Computed values

DFT-PBEsol run on orthorhombic MgZnHf4O10 (Amm2, No. 38) finished: mixing energy relative to MgHf2O5 and ZnHf2O5 in the Cmcm structure = 0.110 meV per atom